ωB97X-D3(BJ) gives the vapor-phase oxidative addition (OA) step PtCl2(CO)2 + CH3OH → PtH(CH3O)Cl2(CO)2 a Hirshfeld charge at the Pt center of the product of 0.50 e. ωB97X-D3(BJ) gives the gas-phase oxidative addition Pt(CH3)2(cod) + HI → PtH(CH3)2(cod)I (cod: 1,5-cyclooctadiene) (remark: a species has a lower, rearranged form; the path may end in a higher isomer of the product) a Hirshfeld charge at the Pt center of the product of 0.45 e.